Simulation summary

| formula | case | method | remark | infrared intensity I⊥ (per cell, field perpendicular to the surface plane) [km/mol] |
|---|---|---|---|---|
| α-cristobalite SiO2(101) with 4.9 single silanols per nm² | band of the C-H stretch of CH3 bonded to N (the higher in wavenumber of 2 such; one mode per cell) at the reacting site after the step Zr-O-H* + Hf(NMe2)4 → Zr-O-Hf(NMe2)3* + HNMe2 (earlier: ZrCl4 binds at O-H and loses Cl as HCl, then H2O replaces the grafted group's Cl with OH, releasing HCl (three times)), 1.6 nm² cell | rev-vdW-DF2 | not checked against measurements; the product may have lower forms | 18 |